- CuPt-ordered Ga₀.₅Al₀.₅As: r2SCAN atomic volume 23 Å³ per atom
- tetragonal ordered Cs₀.₅K₀.₅F (P4/mmm): PBE atomic volume 25 Å³ per atom
- tetragonal WRuCuAl₅ (P4/mmm): PBE atomic volume 14 Å³ per atom
- trigonal ScAl₂N₃ (P3m1): PBEsol atomic volume 12 Å³ per atom